amorphous InGaZnO4 of low density (5.24 g/cm³), O atom (neighbours Ga at 1.86 Å (which has 4 O), Ga at 1.86 Å (4 O), In at 2.11 Å (5 O)), defect-free, quenched sample 1, 1 eV broadening, energy scale calibrated to ZnO's measured peak | r2SCAN with a full core hole (remark: not checked against measurements; a learned potential made the glass) | O K-edge XANES peak height (absolute cross section, peak 1 of 2) 0.91 Mb | oxygen K-edge photoabsorption cross section at peak 2 of 2 1.17 Mb
PtAl2 (Fm-3m), fluorite-type structure, in tension along [110], other stresses relaxed | DFT (r2SCAN) | stored elastic energy at 15% elongation 174.0 meV per atom | stored elastic energy at 17.5% elongation 231.1 meV per atom
zinc-blende GaP, tungsten-on-gallium substitution, charge +1, 2 unpaired electrons, no free-carrier scattering, 1e20 defects/cm³ | HSE06 (partly with r2SCAN force constants) + T-matrix and Boltzmann transport (remark: the same calculation in r2SCAN missed its lab check on dopants that give free carriers; the defect's scattering is probably a little low; leaves out scattering by the defect's spin or reorientation; from a small supercell, whose images affect the defect strongly) | 300 K lattice thermal conductivity with phonon MFPs boundary-limited to 20 nm 6.13 W/mK | 300 K lattice thermal conductivity with phonon MFPs boundary-limited to 100 nm 12.3 W/mK | 300 K lattice thermal conductivity with phonon MFPs boundary-limited to 1000 nm 21.7 W/mK
am-HfO2 with a surface OH concentration of 6.7 per nm², surface Hf atom (bonded to 6 O, and to F of the adsorbate; 3.1 Å below the adsorbate-free surface's top heavy atom) beside reacted ClF3 (split into ClF (with no bond to the surface) and 2 × F (on Hf)), coverage 0.84 per nm² | r2SCAN+rVV10 (remark: one small patch, and a learned potential made the glass; other products may be lower) | d_min(Hf–O) 2.06 Å | maximum Hf–O bond length 2.33 Å | surface–adsorbate Hf–F bond length 2.05 Å
amorphous In-Ga-Zn oxide (In:Ga:Zn = 3:1:2), O atom (bonded to 2 In and 1 Ga; to 2 In, 1 Ga and 1 Zn without the defect; 3.66 Å from the defect) at an O vacancy (charge +2; the missing O was bonded to 1 In, 1 Ga and 2 Zn; nearest metals Zn at 2.6 Å, Zn at 2.9 Å, Ga at 3.1 Å, In at 3.1 Å and In at 3.4 Å) | DFT (r2SCAN) (remark: such values missed their lab check; a learned potential made the glass; includes a lasting rearrangement of the glass) | C_Q (e²qQ/h) of ¹⁷O 3.24 MHz | ηQ 0.26
CuBe (Pm-3m) | DFT (r2SCAN) (remark: not checked against measurements) | Sharvin conductance per unit area through the (001) plane 1.14 ×10¹⁵ S/m² | Sharvin conductance per unit area through the (110) plane 1.16 ×10¹⁵ S/m² | Sharvin conductance per unit area through the (111) plane 1.23 ×10¹⁵ S/m² | ⟨G/A⟩ in the ballistic limit, averaged over all plane normals 1.18 ×10¹⁵ S/m²
I⁻ + HfCl2⁺ ion-pair channel of gas-phase HfCl2I under electron impact | PBE0-D3(BJ)//ωB97X-D3(BJ) (remark: not checked against measurements) | thermodynamic energy threshold E_thr at 0 K 8.19 eV
isolated neutral Ti–Zn atom pair, lowest electronic state found, relative to the separate atoms | scalar-relativistic ωB97M-V (remark: not checked against measurements) | pair potential V(r) at r = 1.8 Å 4.147 eV | pair potential V(r) at r = 2 Å 2.002 eV | pair potential V(r) at r = 2.2 Å 0.944 eV | pair potential V(r) at r = 2.4 Å 0.470 eV